Calculations on Li3GaP2O8 (space group C2/m) with r²SCAN yield an average distance from the Li site to its first coordination shell of 2.073 Å.
With GGA-PBEsol, we obtain for monoclinic BaLi2HfSe3S (space group Cm, monoclinic) an average distance from the Li site to its first coordination shell of 2.954 Å.